| compound | symmetry | method | remark | result |
|---|---|---|---|---|
| BaMg5Cu2 | Immm | r²SCAN | - | B0 38 GPa |
| HfTiZnN | P63mc | r²SCAN | - | calculated VBM–CBM gap 0.0 eV |
| Sc3ZrN4(201) | Cmmm | RPBE | on (201), next to N and Zr | dissociative adsorption barrier of gas-phase H2 (RPBE) 0.719 eV; transition-state energy ETS for dissociative adsorption of H2 with the RPBE functional 0.72 eV; DFT-RPBE energy of side-by-side H2 dissociation products 0.50 eV |
| La2ZnFeO6 | C2/m | r²SCAN | - | crystallographic density Dx 6.83 g/cc; energy above the lowest-energy combination of other phases -18 meV per atom; E_coh 5.79 eV/atom |